r2SCAN gives Ru on the Sc site at the coincidence interface between Al3Sc(111) and O-terminated α-quartz SiO2(0001) (most stable solute position, Γ = 1/0.87 atoms/nm², 3:4 interface supercell, twisted by 30°, SiO2 lattice strained 1.7% and 1.7%) (remark: an idealized interface, with no sites tried inside the SiO2; the partner has distorted; a lower structure may exist) a nearest Al neighbour distance from the Ru solute of 2.36 Å, a net atomic charge of the Ru solute (Bader) of -4.72 e and a volume of the Voronoi polyhedron around the Ru solute of 13.8 Å³.